Calculated properties

crystal & system & method & mean NN distance [Å] & separation of the outermost nuclei along the surface normal [Å] & minimum distance d_min from a substitution site to any atom in the rest of the slab [Å] \\
\hline
Mg2LaZn2 & (100) film, about 9 Å thick (on the ordered crystal's own axes), with Sc for the outermost La & DFT-PBEsol & 2.683 & 6.398 & 2.824 \\